{"compound": "CaCuMg14O16", "space_group": "Pmmm", "method": "r2SCAN+U+rVV10", "bulk modulus [GPa]": 165}
{"compound": "KBa2Ge3SbSe", "space_group": "C2/m", "method": "r2SCAN+rVV10", "V/N [A^3/atom]": 31.9}
{"compound": "ordered In₀.₅GaAl₀.₅O₃", "space_group": "No. 11", "system": "ion: H, by: interstitial, directions: 1", "method": "a search for hops corrected in HSE06 (with a learned potential, which alone relaxed some or all structures)", "E_m (H_i, lowest-barrier path, HSE06) [eV]": 0.23}
{"compound": "Pd5Se2", "space_group": "C2/c", "method": "RPBE", "remark": "+0.80 eV on another face", "ΔE_OH* (RPBE) [eV]": 1.31}
{"compound": "BaSc2Te4", "space_group": "Pnma", "method": "HSE06", "computed minimum direct band gap [eV]": 1.10}
{"compound": "BiScSnO₆", "space_group": "No. 150", "method": "an optimally tuned hybrid (PBE-based, with a spin-orbit correction)", "computed E_g^dir − E_g (optimally tuned hybrid) [eV]": 0.02}
{"compound": "Sr₃CuZn₂Si₃", "space_group": "No. 63", "method": "LDA", "formation energy from the elements [eV per atom]": -0.45}
{"compound": "Na₇Mg₈Au₇HfSn₃Sb₂O₂₈", "space_group": "No. 1", "system": "ion: Mn2+", "method": "r2SCAN+U, scaled to measurement", "Mn²⁺ emission energy (r2SCAN+U) [eV]": 1.65}
{"compound": "BeGeSi₂₉N₄₀", "space_group": "No. 6", "method": "r2SCAN", "energy relative to competing phases [meV atom⁻¹]": 40}
{"compound": "Cu₁₁Sb₃", "space_group": "No. 38", "system": "(1 4 0) slab", "method": "r2SCAN", "surface energy σ [J/m2]": 0.72}
{"compound": "Hf3GaB3Sb2", "space_group": "P321", "method": "PBEsol", "bulk modulus [GPa]": 103}
{"compound": "NaSb₂F₉", "space_group": "No. 158", "method": "r2SCAN+rVV10", "net spin moment [Bohr magnetons per atom]": 0.00}